Computed values

* SrSiH (R-3m): linear response in r2SCAN electron-phonon mass enhancement parameter λ 0.38
* Hf3Tc3ZnGe2 (P-62m): linear response in r2SCAN electron-phonon mass enhancement parameter λ 0.68